Task: estimate the r2SCAN meta-GGA result for calcium nitride chloride (R-3m).
Answer: electronic dielectric permittivity εel (r2SCAN meta-GGA) 4.27

Q: What does r2SCAN+U give for α-MnB2O4?
A: The formation energy per atom is -2.51 eV/atom.